Simulation summary

When cubic YCu3O4 (110) (space group Pm-3n) (CuO2-terminated, with Cu beneath) is calculated with DFT-r2SCAN, the work function Φ is 6.18 eV.
We ran DFT-r2SCAN on the (100) surface of L10 MnGa (space group P4/mmm) (ending in half a plane of Mn over Ga) and found that its work function Φ is 3.99 eV.
When tetragonal LaZn2InAl (101) (space group I-4m2) (Zn-terminated, with Al beneath) is calculated with DFT-r2SCAN, the work function Φ is 4.29 eV.
When the (101) surface of ZrTiNi2Cu2Al2 (space group P-4m2) (ending in Cu over Cu and 2 Al) is calculated with DFT-r2SCAN, the work function Φ is 3.82 eV.
When the (001) surface of Ho2CuGe6 (space group Amm2) (ending in 2 Ge over 2 Ge and Cu) is calculated with DFT-r2SCAN, the work function Φ is 4.39 eV.
We ran DFT-r2SCAN on cubic SrRuO3 (210) (space group Pm-3m) (terminated by a half layer of SrO, with RuO2 beneath) and found that its work function Φ is 3.29 eV. In the lab, SrRuO3 (Pnma) shows a work function of 5.3 eV.
When tetragonal Pd4Se (100) (space group P-42_1c) (terminated by a half layer of Se, with Pd beneath) is calculated with DFT-r2SCAN, the work function Φ is 4.95 eV.
When monoclinic AuNb4P2S20 (110) (space group C2/c) (S-terminated, with 3 S, Au2P (out of Au2P2), S (out of 3 S) and S beneath) is calculated with r2SCAN+rVV10, the work function Φ is 5.63 eV.
When cubic Hf4N (110) (space group Pm-3m) (terminated by a half layer of Hf, with Hf2N beneath) is calculated with DFT-r2SCAN, the work function Φ is 3.54 eV.
We ran DFT-r2SCAN on monoclinic Ca3Ag2In4 (010) (space group C2/m) (Ca3Ag2In4-terminated, with Ca3Ag2In4 beneath) and found that its work function Φ is 3.82 eV.
When the (111) surface of VPd3 (space group Pm-3m) (ending in VPd3 over VPd3) is calculated with DFT-r2SCAN, the work function Φ is 4.70 eV.
We ran DFT-r2SCAN on A15 Nb3Ir (110) (Nb-terminated, with Ir beneath) and found that its work function Φ is 3.70 eV.
When tetragonal EuPtAs (001) (space group I4_1md) (terminated by a half layer of Pt, with As beneath) is calculated with DFT-r2SCAN, the work function Φ is 5.04 eV.
When hexagonal SrHg3 (10-11) (space group P6_3/mmc) (Hg-terminated, with Sr beneath) is calculated with DFT-r2SCAN, the work function Φ is 2.85 eV.
When trigonal ordered Ba0.25Sr0.75Cu (0001) (space group P3m1) (Ba-terminated, with 2 Cu beneath) is calculated with r2SCAN+rVV10, the work function Φ is 2.70 eV.
When monoclinic Sr2Ag3Au (20-1) (space group Cm) (Au-terminated, with SrAg beneath) is calculated with DFT-r2SCAN, the work function Φ is 3.25 eV.
When the (0001) surface of TmCd2 (space group P6/mmm) (ending in Tm over 2 Cd) is calculated with DFT-r2SCAN, the work function Φ is 2.83 eV.
We ran DFT-r2SCAN on D03 Fe3Ga (111) (space group Fm-3m) (Fe-terminated, with Ga beneath) and found that its work function Φ is 3.87 eV.
We ran DFT-r2SCAN on tetragonal FeCuSb (101) (space group P4/nmm) (Cu-terminated, with Fe beneath) and found that its work function Φ is 4.11 eV.
When tetragonal Ca2FeNi3Ge4 (001) (space group P-4m2) (Ni-terminated, with 2 Ge beneath) is calculated with DFT-r2SCAN, the work function Φ is 4.40 eV.
When the (10-11) surface of TaNiP8 (space group P-31c) (ending in half a plane of P over P) is calculated with DFT-r2SCAN, the work function Φ is 4.66 eV.
We ran DFT-r2SCAN on the (111) surface of Heusler Pd2MnGe (space group Fm-3m) (ending in half a plane of Ge over Pd) and found that its work function Φ is 4.84 eV.
We ran DFT-r2SCAN on tetragonal CaPt2O4 (100) (space group P4_2/mmc) (PtO4-terminated, with CaPt2 beneath) and found that its work function Φ is 6.65 eV.
When tetragonal NdPd2Si2 (001) (space group I4/mmm) (Nd-terminated, with Si beneath) is calculated with DFT-r2SCAN, the work function Φ is 2.64 eV.